monoclinic HfO2 (P21/c), vacancy of Hf, net spin 1 μB at charge -1 and 0 μB at charge -2, in a metastable form at charge -2; HISS (remark: one charge is never the lowest (negative U); one vibration describes it poorly; such barriers missed their lab check, and real ones can be far lower); Eb,n (classical, CC diagram, q = -1 before capture) 0.74 eV; Eb (Marcus), electron capture, q = -1 0.31 eV